Simulation summary

With TM, we obtain for cubic MoV (space group #221) a calculated bandgap energy of 0.00 eV.
With HSE06, we obtain for hexagonal N6Nb3Ta2V (space group #187) (remark: doubtful: it includes the strain energy of another functional's geometry) a formation enthalpy of -1.20 eV/atom.
Calculations on rhombohedral Bi2Ru3Ti2 (space group #160) with PET-MAD-S 1.6 (machine-learned potential) yield an elastic constant C44 of 66.69 GPa, a Poisson's ratio (Voigt–Reuss–Hill average) of 0.326, a polycrystalline longitudinal elastic wave velocity vl of 4.859 km s⁻¹, a transverse wave speed cT in a polycrystalline solid of 2.470 km s⁻¹ and a Debye temperature (elastic) of 315.4 K.
With r2SCAN, we obtain for Ca2AlO4 (space group I4/mmm) a formation enthalpy of -2.95 eV/atom.
Calculations on rhombohedral BeCdS4Zn2 (space group #160) ((0001) in-plane biaxial strain of +3%) with HSE06+BSE yield a RI at 589 nm (incl. excitons) of 2.536.
With PBEsol, we obtain for monoclinic Ca2N2S (space group #15) a D(E) averaged from about 0.4 eV below to about 0.4 eV above EF of 0.514 states/eV per atom.
Calculations on hexagonal AuZn4Zr (space group #191) with r²SCAN+SOC yield a D(E) averaged from about 0.2 eV below to about 0.2 eV above EF of 0.395 states/eV per atom.
With MACE-MPA-0 (machine-learned potential), we obtain for rhombohedral Al8YZr3 (space group #160) a Hill-averaged shear modulus GH of 77.58 GPa, a polycrystalline Young's modulus (Hill) of 191.8 GPa, an elastic constant C11 of 224.7 GPa, an elastic constant C12 of 70.07 GPa, an elastic constant C13 of 68.54 GPa and an elastic constant C33 of 225.9 GPa.
With PET-OMat-S (machine-learned potential), we obtain for rhombohedral As5BGa3In (space group #160) an elastic constant C44 of 32.19 GPa, a Poisson's ratio (Voigt–Reuss–Hill average) of 0.263, an estimated Vickers hardness (empirical correlation) of 5.291 GPa, a polycrystalline longitudinal elastic wave velocity vl of 4.602 km s⁻¹, a transverse wave speed cT in a polycrystalline solid of 2.610 km s⁻¹ and a Debye temperature (elastic) of 304.2 K.
Calculations on InGa2 (space group Fd-3m) (on the lattice of MgGa2) with HSE06 yield a D(E) averaged from about 0.2 eV below to about 0.2 eV above EF of 0.331 states/eV per atom.
With PBEsol, we obtain for hexagonal ordered ScSb0.5P0.5 (space group #194) a formation enthalpy of -1.26 eV/atom.
Calculations on monoclinic O3SnTi (space group #11) with LDA (remark: doubtful: it includes the strain energy of another functional's geometry) yield a formation enthalpy of -2.59 eV/atom.
With G0W0+BSE, we obtain for trigonal Ca2O3Zn (space group #164) a RI at 589 nm (incl. excitons) of 2.047.
With SCAN, we obtain for rhombohedral AlRu4Ti3 (space group #166) a formation enthalpy of -0.93 eV/atom.
Calculations on rhombohedral Mo2Ti2V (space group #166) with PBEsol yield an in-plane ρλ product of 7.173 10⁻¹⁶ Ω m², a ρλ along the c-axis of 6.927 10⁻¹⁶ Ω m², a Poisson's ratio (Voigt–Reuss–Hill average) of 0.372, a polycrystalline longitudinal elastic wave velocity vl of 5.791 km s⁻¹, a transverse wave speed cT in a polycrystalline solid of 2.611 km s⁻¹ and a Debye temperature (elastic) of 355.6 K.
With HSE06, we obtain for hexagonal AuCaGe (space group #187) a D(E) averaged from about 0.2 eV below to about 0.2 eV above EF of 0.219 states/eV per atom and a mean Fermi velocity ⟨vF⟩ of 8.837 10⁵ m/s.